Calculated properties

At the rVV10 level, a sheet of NbPtS₂Se₂ in Pm, #6 (2 layers) shows a mean density of states in a window of roughly ±0.2 eV centred on EF of 0.583 states/eV per atom. According to vdW-DF2, the ordered Hf₀.₅Ti₀.₅Ge₂(0 1 0) surface in Amm2, #38 (7.4 Å film) (remark: doubtful: it includes the strain energy of another functional's geometry) has a surface energy σ of 0.97 J/m^2.